Computed values

r²SCAN run on wurtzite GaN (P63mc), Be on Ga's site next to Si on Ga's site, charge 0, Cs symmetry, local vibrational mode: the 4th highest of 9, in a phonon gap (remark: its lab check passed, but had no case like this) finished: harmonic frequency = 489 1/cm, harmonic wavenumber for ²⁸Si → ³⁰Si isotopic substitution at the Si atom of the defect = 488 1/cm
HSE run on o-HfO2 (Pca21, No. 29), In at the Hf position, spin state with total moment 1 μB for defect charge -2 and 0 μB for defect charge -3 (remark: one charge is never the lowest (negative U); the same atoms are lower as another defect; such energies were too low in their lab check) finished: vertical defect-to-conduction-band transition energy, initial charge -3 = 2.34 eV, vertical optical emission energy, defect to valence band, charge -3 before capture = 3.75 eV
ωB97M-V//ωB97X-D3(BJ) run on W(CH3)6 + HBr → W(CH3)5Br + CH4 (gas-phase protonolysis) (remark: this method missed its lab check on activation energies) finished: 298 K activation enthalpy for the singlet channel measured from the separated-reactant asymptote = 30.0 kJ/mol
BEEF-vdW on rev-vdW-DF2 geometries run on bare ZrN(100), ordered monolayer of the amine C4H11N (R-NH2 → RNH2*, R = butyl), 3.18 molecules per nm², 1 per cell (remark: this kind of calculation missed its lab check; such changes were mostly too negative; its size may be too small, as electrons can leak through the layer) finished: WF shift vs. uncoated substrate = -0.63 eV
rev-vdW-DF2 run on Ni(CH2CHCH2)2(ads) → Ni(CH2CHCH2)(CH2CHCH)(ads) + H(ads) on NiSi(010) (Ni/Si termination, b < a < c) finished: C-H bond length in the transition state (breaking bond) = 1.51 Å, magnitude of the imaginary frequency at the transition state in the rigid-slab approximation = 1049 1/cm, q_ads(TS), net Bader charge = -1.67 e, E_ZPE(TS) − E_ZPE(IS) = -0.17 eV
r²SCAN+rVV10//rev-vdW-DF2 run on the reaction CHCHCHCHCC* + O* → CCHCHCHCC* + OH* on Rh(100) (remark: not checked against measurements) finished: surface reaction energy ΔE, each adsorbate in its own cell = -0.07 eV
r²SCAN with a full core hole run on amorphous ternary oxide containing gallium and zinc in a mole ratio of 5 to 1, O atom (neighbours Ga at 1.81 Å (which has 4 O), Ga at 1.91 Å (3 O), Zn at 1.94 Å (4 O); 3.16 Å from the defect) at an O vacancy (charge 0; the missing O was bonded to 3 Ga; nearest metals Ga at 1.6 Å, Ga at 1.6 Å, Ga at 2.9 Å, Zn at 3.7 Å and Ga at 3.7 Å) (remark: such values missed their lab check; a learned potential made the glass) finished: change in oxygen K-edge X-ray absorption onset energy from that of the same atom without the defect = -0.64 eV, O K-edge absorption centroid shift relative to the same atom without the defect = 0.00 eV
LDA run on an antiparallel bilayer of GaSe-type InS in AbbA BaaB stacking, sites lettered from the bottom, anions in capitals (remark: not checked against measurements) finished: VB edge position relative to E_vac on the upper side = -6.269 eV, conduction band edge with respect to the vacuum level above the slab = -4.825 eV
r²SCAN run on RuSi (Pm-3m), in compression along [110], other stresses relaxed (remark: not checked against measurements; run without spin, though a magnetic state lies lower at the highest stress; approximate; only a few wavevectors were tested) finished: σ_true at first loss of stability (by phonon softening) = 30.5 GPa, nominal compressive strain at the onset of instability = 8.1 %
r²SCAN+rVV10 run on Ca-doped wurtzite ZnO with Ca on 25% of cation sites, (0001) film, in-plane biaxial strain -2%, a single quasi-random Zn36Ca12O48 configuration, best (lowest) unconstrained path found for reversing P in 48 f.u. (remark: not checked against measurements) finished: barrier height for polarization switching = 49.6 meV per formula unit
r²SCAN run on amorphous ternary oxide containing indium and zinc in a mole ratio of 2 to 1, O atom (bonded to 4 In at 2.08 to 2.40 Å), defect-free quenched configuration #3 (remark: such values missed their lab check; a learned potential made the glass) finished: ¹⁷O QCC (C_Q) = 2.11 MHz, asymmetry parameter of the nuclear quadrupole interaction = 0.52
r²SCAN+rVV10 run on initially bare In0.5Ga0.5As(110), after adsorbing 11.0 Cl per nm², 1.46 nm² cell (remark: a rebuilt layer, which a real surface needn't reach; the alloy is an ordered stand-in) finished: Q_Bader (mean, before modification) of surface In that ends up bonded to 1 added Cl = 0.79 e, mean net atomic charge (Bader) after modification, surface In with 1 added Cl neighbours = 1.01 e, ⟨d(In–As)⟩ of the intact back bonds before modification for surface In bonded to 1 of the added Cl atoms = 2.637 Å, final mean length of surviving In–As back bonds at surface In coordinated by 1 added Cl = 2.631 Å
HSE06 on r²SCAN geometries run on C (Fd-3m, No. 227), (111) cleavage through a layer of interstitial H, H areal density 9.12 nm⁻², i.e. 1 per 2 in-plane primitive cells, uncharged cell, interlayer spacing 1.54 Å at the cut (remark: not checked against measurements; may depend on the slab's thickness; the guests' form in the crystal is probably only metastable; less certain, as the guest may lift the face's reconstruction) finished: relaxed ΔW_sep per H atom (bulk-to-surface E_seg, negative if embrittling) = -5.36 eV, relative shift of the relaxed separation work from the pure-crystal value = -95.2 %, Griffith work of fracture after relaxation (both fracture surfaces together) = 0.398 J/m²
r²SCAN run on amorphous mixed oxide of indium, gallium and zinc in the atomic proportions 1:2:1, 15 O atoms (those within 4 Å of the defect) at an O vacancy holding one H (charge -1; as H on metal; the missing O was bonded to 2 In and 1 Ga; nearest metals Zn at 1.6 Å, Ga at 1.7 Å, In at 2.3 Å, In at 2.5 Å and In at 3.7 Å) (remark: not checked against measurements; a learned potential made the glass; metals trap two of the electrons, and in HSE06 such forms are almost never as stable as charge +1; without the cell's charged background, about 0.2 eV higher per unit of positive charge) finished: mean O 1s ΔBE (initial state, same atoms, defective minus defect-free) = -0.07 eV
r²SCAN+rVV10 on rescaled r²SCAN geometries run on TaTiN2 (I41/amd, No. 141), neutral N vacancy defect, reference state for the removed atom: pure N (remark: not checked against measurements; the real crystal is probably full of vacancies, unlike this ideal one) finished: E_form = 2.0 eV
r²SCAN run on Co at the coincidence boundary between Cu (111) and hexagonal wurtzite AlN (0001) terminated by Al, 1 solute per 0.72 nm², 13:9 surface unit cell match, twist angle 13.9°, AlN strain -2.2% and -2.2% (remark: this method missed its lab check; an idealized interface, with no sites tried inside the AlN; the host has moments that may be an artifact; the conductor would break within itself first) finished: Rice-Wang embrittlement energy per solute atom, signed negative for embrittlers and positive for cohesion enhancers, solute ending up on the Cu fracture surface = 0.03 eV, areal change in interface separation energy caused by the solute, solute left on the Cu surface = 0.01 J/m²